Simulation summary

trigonal TaZr2Si3C6 [P3m1]; PET-MAD-S 1.6 (machine-learned potential); lowest ω_opt(Γ) (< 0 if imaginary): 31.60 cm⁻¹
MgLu2SnO6 [R-3]; r2SCAN+D3(BJ); lowest ω_opt(Γ) (< 0 if imaginary): 119.2 cm⁻¹; ⟨ε∞⟩: 3.766; direction-averaged n(0): 1.941; birefringence (ne − no): -0.014
hexagonal iron monoboride (FeB) [P-6m2], (11-20) in-plane biaxial strain of +1.5%; r2SCAN meta-GGA; lowest ω_opt(Γ) (< 0 if imaginary): 544.1 cm⁻¹
NdNi4Ag [F-43m]; DFT (PBEsol); lowest ω_opt(Γ) (< 0 if imaginary): 120.7 cm⁻¹
GeSi3 [P2/m], -1% biaxial strain in the (010) plane; r2SCAN meta-GGA; lowest ω_opt(Γ) (< 0 if imaginary): 81.84 cm⁻¹
trigonal ordered PtSe1.2Te0.8 [P3m1], pressure: 0.5 GPa; rVV10; lowest ω_opt(Γ) (< 0 if imaginary): 21.30 cm⁻¹
tetragonal ordered In0.5Al0.5Sb0.25As0.75 [P-4m2], +1.5% axial strain along [001] at fixed cross-section; r2SCAN meta-GGA; lowest ω_opt(Γ) (< 0 if imaginary): 40.80 cm⁻¹
ZrSe2 [R-3m]; r2SCAN+rVV10; lowest ω_opt(Γ) (< 0 if imaginary): 113.9 cm⁻¹
tetragonal ScZrGa [I4mm], lattice fixed to that of ScZrAl; HSE12; lowest ω_opt(Γ) (< 0 if imaginary): 148.4 cm⁻¹
Pb5Se4Te [R-3m], at 8 GPa; GFN1-xTB (tight binding); lowest ω_opt(Γ) (< 0 if imaginary): 41.63 cm⁻¹
WMoC2 [Pmm2]; r2SCAN meta-GGA; lowest ω_opt(Γ) (< 0 if imaginary): 197.2 cm⁻¹
orthorhombic Na2Pt3Te4 [Fmmm]; DFT (PBEsol); lowest ω_opt(Γ) (< 0 if imaginary): -32.61 cm⁻¹